crystal & symmetry & functional & result \\
\hline
Sn4PtS9Se & Cm & MACE-MPA-0+D3(BJ) (machine-learned potential) & shear modulus (VRH average) 25.70 GPa; isotropic Young's modulus in the Voigt–Reuss–Hill (VRH) scheme 64.85 GPa; Poisson's ratio νH in the Hill approximation 0.262 \\
cubic Mg3ZnSe4 (magnesium zinc selenide) & P-43m & PET-OMat-S (machine-learned potential) & shear modulus (VRH average) 18.57 GPa; isotropic Young's modulus in the Voigt–Reuss–Hill (VRH) scheme 49.24 GPa; second-order elastic constant C11 62.61 GPa; second-order elastic constant C12 39.36 GPa; second-order elastic constant C44 25.42 GPa; Poisson's ratio νH in the Hill approximation 0.326 \\
monoclinic La2BiSbO8 & C2 & SevenNet-0+D3(BJ) (machine-learned potential) & shear modulus (VRH average) 50.60 GPa; isotropic Young's modulus in the Voigt–Reuss–Hill (VRH) scheme 132.8 GPa; Γ-point frequency of the computational cell's topmost phonon branch 632.3 cm⁻¹; enthalpy of mixing ΔH_mix from the C2/c end members LaBiO4 and LaSbO4 13.21 meV atom⁻¹; Poisson's ratio νH in the Hill approximation 0.313; vL (polycrystal) 5.139 km/s \\
La3Co3Bi & P63/m & SevenNet-l3i5 (machine-learned potential) & shear modulus (VRH average) 18.88 GPa; isotropic Young's modulus in the Voigt–Reuss–Hill (VRH) scheme 50.47 GPa; second-order elastic constant C11 72.76 GPa; second-order elastic constant C12 40.11 GPa; second-order elastic constant C13 35.05 GPa; second-order elastic constant C33 101.3 GPa \\